DFT results

Cl atom replacing Mo at the coincident-lattice interface between tetragonal MoSi$_{2}$(110) and the (001) face of TiN, interfacial solute density of one atom per 1.06 nm², 6:12 surface cells in coincidence at 1.7°, TiN side strained by 2.7% and -3.8%; r²SCAN (remark: not checked against measurements; an idealized interface, with no sites tried inside the TiN; a lower, rearranged form on a fracture surface isn't counted); FS segregation energy on the TiN side of the fracture with respect to substitutional solute in bulk MoSi$_{2}$ (negative favors segregation): -7.57 eV